First-principles data

crystal  symmetry  case  functional  ionization potential [eV]
(11-20) strontium nitride hydride surface  R-3m  slab thickness = 13.2 Å  PBEsol+D3  1.68
LaAuS2  C2/m  (010) surface, 4.6 Å film  HSE06  6.25